Calculated properties

At the DFT-PBEsol level, a neutral Zn vacancy (site 3 of 4) in 8H-ZnS (48-atom cell, Zn-rich) shows a defect formation energy of 4.1 eV.
At the DFT-PBE level, tetragonal ordered Mg0.5Zn0.5Se in No. 123 shows a volume of 20 Å³ per atom.
At the PET-OMat-S (machine-learned potential) level, InGaS3 in R3c shows a bulk modulus of 67 GPa.
At the r²SCAN+rVV10 level, an isolated sheet of 1T-HfSe2 in No. 164 (1 layer) shows a cleavage energy of 0.3 J/m².
At the DFT-r2SCAN level, the (110) surface of B2 CoAl in Pm-3m (6.0 Å film) shows a work function of 4.9 eV.
According to HSE06@PBE, an isolated sheet of monoclinic BiSbTe3 in No. 10 (2 layers) has a theoretical band gap of 0.7 eV.
According to r²SCAN+rVV10, SnPtSe4 in C2/m has a volume of 24 Å³ per atom.
At the DFT-r2SCAN level, the (100) surface of Ag2In5 in C2/m (10.0 Å film) (remark: doubtful: the cells may differ in a second way, such as a distortion that only some of them made, so their differences needn't come from the stated change) shows a work function of 3.9 eV.